Task: estimate the r2SCAN result for Rh2PdZn3 [#123] (-0.5% (100) biaxial strain) (remark: without LO-TO splitting).
Answer: highest phonon wavenumber at q = 0 (without LO–TO splitting) 228 cm-1

Task: estimate the HSE06 result for LaIrGa5 [P4/mmm] (on the lattice of LaCoGa5) (remark: without LO-TO splitting).
Answer: highest phonon wavenumber at q = 0 (without LO–TO splitting) 248 cm-1

Q: What does r2SCAN give for TeSO6 [R-3] (remark: without LO-TO splitting)?
A: The highest phonon wavenumber at q = 0 (without LO–TO splitting) is 828 cm-1.

Q: What does optPBE-vdW give for Ta2O5 [#65] (at a pressure of 3 GPa) (remark: without LO-TO splitting)?
A: The highest phonon wavenumber at q = 0 (without LO–TO splitting) is 857 cm-1.

Task: estimate the rVV10 result for TiPt2S2Se4 [#156] (remark: without LO-TO splitting).
Answer: highest phonon wavenumber at q = 0 (without LO–TO splitting) 303 cm-1

Q: What does rigid-ion Morse (force field) give for SrCaSc4O8 [#216] (+2.25% (110) biaxial strain) (remark: without LO-TO splitting)?
A: The highest phonon wavenumber at q = 0 (without LO–TO splitting) is 769 cm-1.

Q: What does r2SCAN give for ordered Sn0.5Ge0.2Si0.3 [#160] (at a pressure of 2 GPa) (remark: without LO-TO splitting)?
A: The highest phonon wavenumber at q = 0 (without LO–TO splitting) is 370 cm-1.

Q: What does r2SCAN give for Ga7P2As2Sb3 [#160] (constrained to the In7P2As2Sb3 lattice) (remark: without LO-TO splitting)?
A: The highest phonon wavenumber at q = 0 (without LO–TO splitting) is 273 cm-1.

Task: estimate the r2SCAN result for YGaCO [#166] (remark: without LO-TO splitting).
Answer: highest phonon wavenumber at q = 0 (without LO–TO splitting) 666 cm-1

Task: estimate the PET-OMat-S (machine-learned potential) result for W2IrPt [#47] (remark: without LO-TO splitting).
Answer: highest phonon wavenumber at q = 0 (without LO–TO splitting) 190 cm-1

Q: What does PET-OMAD-S (machine-learned potential) give for Al4N3As [#156] (at a pressure of 3 GPa) (remark: without LO-TO splitting)?
A: The highest phonon wavenumber at q = 0 (without LO–TO splitting) is 789 cm-1.

Task: estimate the PBEsol result for Zn5S2Se2Te [#160] (under biaxial strain of +3% in the (10-10) plane, other dimensions fixed) (remark: without LO-TO splitting).
Answer: highest phonon wavenumber at q = 0 (without LO–TO splitting) 301 cm-1

Q: What does MACE-MPA-0 (machine-learned potential) give for HfMn3P2 [I4mm] (remark: without LO-TO splitting)?
A: The highest phonon wavenumber at q = 0 (without LO–TO splitting) is 320 cm-1.

Q: What does EAM (force field) give for Pt2AgCu [#99] (remark: without LO-TO splitting)?
A: The highest phonon wavenumber at q = 0 (without LO–TO splitting) is 208 cm-1.

Task: estimate the r2SCAN result for BaPtSeO6 [P312] (on the lattice of BaPtTeO6) (remark: without LO-TO splitting).
Answer: highest phonon wavenumber at q = 0 (without LO–TO splitting) 671 cm-1

Q: What does PET-OMat-S (machine-learned potential) give for Li2CoSnS4 [I-42m] (remark: without LO-TO splitting)?
A: The highest phonon wavenumber at q = 0 (without LO–TO splitting) is 368 cm-1.